Simulation summary

With r²SCAN, we obtain for an O atom (bonded to 3 In and 1 Ga; 3.63 Å from the defect) at interstitial H (charge +1; as a hydroxyl; nearest metals Ga at 2.5 Å, In at 2.7 Å, Zn at 2.7 Å, Zn at 2.7 Å and Zn at 2.9 Å) in amorphous multicomponent oxide with In, Ga and Zn cations in a mole ratio of 1:1:2 (remark: not checked against measurements; a learned potential made the glass; without the cell's charged background, about 0.2 eV higher per unit of positive charge; with the core hole its sign may differ) an initial-state contribution to the O 1s binding energy shift from the average over O atoms in the defect-free film of 0.20 eV and an initial-state O 1s core-level binding energy shift relative to the same atom in the defect-free structure of 0.06 eV.

Calculations on a random atom in amorphous In-Zn-O with In:Zn = 1:5 (defect-free) with HSE06 ΔSCF on r2SCAN geometries (remark: not checked against measurements; a learned potential made the glass) yield a mean In 3d core-level binding-energy shift over 12 sites (relative to the In mean in the defect-free film) of -0.19 eV, a XPS binding-energy shift of In 3d from the indium average in the defect-free film (lowest value among 12 sites) of -0.58 eV, an In 3d chemical shift with respect to the average In 3d binding energy in the defect-free film, highest of 12 sites of 0.39 eV, a 1-standard-deviation spread of the In 3d XPS chemical shift over 12 sites of 0.29 eV, a mean In 3d core-level binding-energy shift over the 4 sites bonded to 5 O (relative to the In mean in the defect-free film) of -0.23 eV and a mean In 3d core-level binding-energy shift over the 6 sites bonded to 6 O (relative to the In mean in the defect-free film) of -0.32 eV.

With HSE06, we obtain for an Al vacancy near the interface of a SiO₂ layer on the polar faces of Al₀.₂₅Ga₀.₇₅N (0.6 Å into the Al0.25Ga0.75N from interface 1, the metal face, (0001), of Al0.25Ga0.75N against SiO2, at a site bonded to 3 N + 1 O) (remark: one site in one model; a metastable level; a broken-symmetry spin state; this method missed its lab check) a thermodynamic charge-state transition energy (0/-1) from the valence band top of Al₀.₂₅Ga₀.₇₅N of 1.27 eV, an E_CBM(Al₀.₂₅Ga₀.₇₅N) − ε(0/-1) of 2.45 eV, a Fermi level above the amorphous SiO₂ VBM at which charge states 0 and -1 have equal formation energy of 2.25 eV and an EC − Et (0/-1, a-SiO₂) of 5.22 eV.

With r2SCAN+rVV10//rev-vdW-DF2, we obtain for the reaction CH3* → CH2* + H* on Ni-terminated δ-Ni2Si(100) (axes b < a < c) precovered with 7.6 CH3 per nm² (1.05 nm² of surface per periodic cell) (remark: the same calculation in rev-vdW-DF2 missed its lab check on clean surfaces' barriers; the layer rearranges into a higher form than its reference, and a lower one may exist; the search may have missed a lower arrangement of the layer) an activation energy from the adsorbed reactant of 0.62 eV, a reverse activation energy relative to the separately adsorbed products of 0.36 eV and a difference in gas-referenced transition-state energy between the covered and clean surfaces (covered − clean) of 1.16 eV.

With PBEsol on r2SCAN+rVV10 geometries, we obtain for Ca₄Hf₃O₁₀ in the Ruddlesden-Popper structure ((001) film, +2% epitaxial strain, P21/c phase, ideal RP cell axes, a ≤ b) (remark: not checked against measurements; the Ruddlesden-Popper cell can't hold tilts that may lower it) an average BEC of Ca along a of 2.38 e, a ⟨Z*bb⟩ of Ca of 2.38 e, a mean cc component of the Born effective charge tensor of Ca of 2.47 e, an average BEC of Hf along a of 5.54 e, a ⟨Z*bb⟩ of Hf of 5.54 e and a mean cc component of the Born effective charge tensor of Hf of 5.25 e.

With r2SCAN + T-matrix and Boltzmann transport, we obtain for K on Si's site in beta-Si3N4 (P63/m) (charge -3, K relaxed off the site, like an interstitial beside a vacancy, no free-carrier scattering, 1e20 defects/cm³, averaged over directions) (remark: this method missed its lab check on dopants that give free carriers; the defect's scattering is probably a little low; this method makes the pure crystal's conductivity far too high; rough, as a distortion around the defect is nearly unstable) a phonon heat conductivity at a temperature of 200 K of 110 W/m·K, a phonon heat conductivity at a temperature of 400 K of 61.9 W/m·K and a phonon heat conductivity at a temperature of 600 K of 45.5 W/m·K.

Calculations on the reaction MoOF4* → MoF4* + O* on Mo(110) precovered with 10.7 Si per nm² (1.12 nm² cell) with rev-vdW-DF2 (remark: this method missed its lab check on clean surfaces' barriers; the path may rise further; only an estimate, as no saddle converged; further bonds break past the saddle) yield an activation energy from the adsorbed reactant of 0.28 eV and an Ea,app (from the gas-phase reactant) of -0.54 eV.

With transition-state theory on HSE06-D3(BJ)//r2SCAN+rVV10, we obtain for the reaction Si-H* + SiH3(NiPr2) → Si-SiH3* + HNiPr2 (ligand exchange on a hydrogen-ended surface) on Si(110), with one H on each top Si atom (1.25 nm² cell) (remark: not checked against measurements) a log10 of the rate constant in s⁻¹ from the adsorbed state at 100 °C of -2.7, a log10 of the rate constant in s⁻¹ from the adsorbed state at 200 °C of 0.4, a log10 of the rate constant in s⁻¹ from the adsorbed state at 300 °C of 2.5 and a log10 of the rate constant in s⁻¹ from the adsorbed state at 400 °C of 3.9.

With r2SCAN+rVV10, we obtain for a free-standing (011̄1) film of 6 cation layers cut from hexagonal (P-3m1) La₂O₃ (Miller indices referred to a 3.9 × 3.9 × 6.1 Å cell, 2×1 surface cell, 8 H₂O adsorbed per 55 Å² cell on each surface) (remark: not checked against measurements) a mean d(M–O_3c) at the surface of 2.31 Å, a mean net Bader charge of surface O coordinated to 3 metal atoms of -1.31 e, a mean d(M–O_4c) at the surface of 2.44 Å, a mean net Bader charge of surface O coordinated to 4 metal atoms of -1.36 e, a mean metal–ligand bond length of surface OH species attached to 2 metal centres of 2.62 Å and an average Bader charge of surface OH bonded to 2 cations of -0.74 e.

With r²SCAN, we obtain for an O atom (bonded to 1 In and 2 Ga; 2.38 Å from the defect) at interstitial H (charge -1; as H on metal; nearest metals Ga at 1.8 Å, In at 1.9 Å, In at 3.0 Å, In at 3.6 Å and In at 3.7 Å) in amorphous In-Ga oxide (In:Ga = 1:1) (remark: not checked against measurements; a learned potential made the glass; usually not the lowest form at this charge; includes a lasting rearrangement of the glass; without the cell's charged background, about 0.2 eV higher per unit of positive charge; with the core hole its sign may differ) an initial-state contribution to the O 1s binding energy shift from the average over O atoms in the defect-free film of 0.06 eV and an initial-state O 1s core-level binding energy shift relative to the same atom in the defect-free structure of -0.06 eV.

With r2SCAN+rVV10//rev-vdW-DF2, we obtain for the reaction CHCCHCHC* → CHCHC* + CHC* on Ir(100) (remark: not checked against measurements) a ΔE of reaction with adsorbates at infinite separation of 0.28 eV.

With HSE06 on r2SCAN geometries, we obtain for an O atom (bonded to 2 In, 1 Ga and 1 Zn; 3.62 Å from the defect) at an O vacancy (charge +2; the missing O was bonded to 2 In, 1 Ga and 1 Zn; nearest metals Zn at 2.3 Å, Ga at 2.3 Å, In at 2.4 Å, In at 2.4 Å and Zn at 3.7 Å) in amorphous InGaZnO4 (cooled at 3 K/ps) (remark: such values missed their lab check; a learned potential made the glass; the sign means little, as η is near 1) a ¹⁷O NMR quadrupolar coupling parameter C_Q of 1.65 MHz.

Calculations on Li_Al in ordered Ga₀.₇₅Al₀.₂₅P (No. 215) (alloy with ordered site occupancies, growth conditions best suited to forming the defect, μ_Li − μ_Li(elemental) = -1.19 eV, μ_Al − μ_Al(elemental) = -1.38 eV) with r2SCAN with HSE06 band edges + a polaron self-interaction correction (remark: not converged with the cell's size; not checked against measurements) yield a formation energy (charge -1, Fermi level at VBM) of 3.04 eV.

Calculations on Hg_Si in 4H-SiC (4H polytype, charge +1, spin 3/2, on the hexagonal site of Si, about C3v symmetry, nucleus: Si with 4 C at 1.86 to 1.88 Å, 1.86 Å from the atom with the most spin, mean of 3 alike, the higher in isotropic coupling's size of 2 such) with DD-PBE0 on HSE06 geometries (remark: the isotropic part lacks core polarization) yield a ²⁹Si isotropic hyperfine coupling constant of 5.62 MHz and an anisotropic HF interaction constant b for ²⁹Si (defined by A∥ = a + 2b) of -0.37 MHz.

With LDA, we obtain for polar orthorhombic (Pca21) HfO2 with Sr on 3.12% of the cation sites and Nb on 6.25% of the cation sites (stress-free, one quasi-random Hf29Nb2SrO64 cell, uniform polarization reversal with the polar and spacer layers swapping roles) (remark: not checked against measurements) an end-point energy difference of the switching path (final minus initial) at fixed dopant arrangement of -0.5 meV per formula unit and a spontaneous polarization Ps (half the switched charge along c) of 57.0 μC/cm2.

With r2SCAN-D4//ωB97X-D3(BJ), we obtain for the gas-phase ion-pair formation e⁻ + NbCl5(SMe2) → NbCl5⁻ + Me2S⁺ + e⁻ (remark: not checked against measurements) a thermochemical threshold at 0 K of 6.25 eV.